DFT results

Formula	Space group	Theory	Remark	Formation energy per atom [eV/atom]	experimental value
Ag1 Li3	Fm-3m	PET-MAD-S 1.6 (machine-learned potential)	-	-0.12	-
Co3 P7 Sm1	R-3c	GGA-PBE	-	-0.33	-
N1 Nb1	Fm-3m	RPBE	-	-1.00	N1 Nb1 (phase not stated): formation enthalpy -56.2 kcal/mol (298 K)
Hg3 O2 Tl1	Pmma	PBE+D3	doubtful: it includes the strain energy of another functional's geometry	-0.08	-